DFT results

- rocksalt magnesium oxide, Nb_Mg center, q = +3, defect density 1×10²⁰ cm⁻³, without phonon-carrier scattering: HSE06 (partly with r2SCAN force constants) + T-matrix and Boltzmann transport (remark: the same calculation in r2SCAN missed its lab check on dopants that give free carriers; the defect's scattering is probably a little low) mean phonon-defect scattering rate at 2 THz (force-constant perturbation only) 0.61 ns⁻¹, mean phonon-defect scattering rate at 3 THz (force-constant perturbation only) 2.9 ns⁻¹, mean phonon-defect scattering rate at 4 THz (force-constant perturbation only) 7.3 ns⁻¹, mean phonon-defect scattering rate at 6 THz (force-constant perturbation only) 75 ns⁻¹, mean phonon-defect scattering rate at 8 THz (force-constant perturbation only) 160 ns⁻¹, mean phonon-defect scattering rate at 12 THz (force-constant perturbation only) 230 ns⁻¹
- CO2 adsorbed on W(110): RPBE//rev-vdW-DF2 (remark: the same calculation in rev-vdW-DF2 missed its lab check) adsorption energy (negative values indicate binding) -0.70 eV, formation energy referenced to gas-phase H₂O, CH₄ and H₂ 1.32 eV
- 2H-MoS2 in P63/mmc, C on S's site next to interstitial H, 2H polytype, at the measured lattice, charge -1, atom: C with 1 H at 1.09 Å and 3 Mo at 2.11 Å, part of the defect: PBEsol ΔSCF on r2SCAN geometries (remark: such values missed their lab check) C 1s core-level binding energy shift relative to substitutional C on the S site in charge state -2 0.84 eV
- substitutional Cl on the O site in amorphous Ga-Zn-O (Ga:Zn = 1:2), O site with d(O–Ga) = 1.85 Å and d(O–Zn) = 1.97, 2.02, 2.12 Å in the defect-free cell, ε_F at CBM, μ = ½E(Cl₂) and ½E(O₂): HSE06 (relaxed in HSE06) (remark: a learned potential made the glass; not checked against measurements; one site in one model) charged-state formation energy (q = +1) 2.03 eV